Calculated properties

CsH5P2O6 (C2/c), holes / HSE06+SOC (remark: The holes are so heavy that they may hop rather than move in bands, which the calculation assumes) / Seebeck coefficient at 300 K (doping 1e+18 per cm³): 760 μV/K / Seebeck coefficient at 300 K (doping 1e+19 per cm³): 562 μV/K / Seebeck coefficient at 300 K (doping 1e+20 per cm³): 364 μV/K / Seebeck coefficient at 300 K (doping 1e+21 per cm³): 170 μV/K
TiRhBi (F-43m), electrons / HSE06+SOC / Seebeck coefficient at 300 K (doping 1e+18 per cm³): -712 μV/K / Seebeck coefficient at 300 K (doping 1e+19 per cm³): -514 μV/K / Seebeck coefficient at 300 K (doping 1e+20 per cm³): -317 μV/K / Seebeck coefficient at 300 K (doping 1e+21 per cm³): -136 μV/K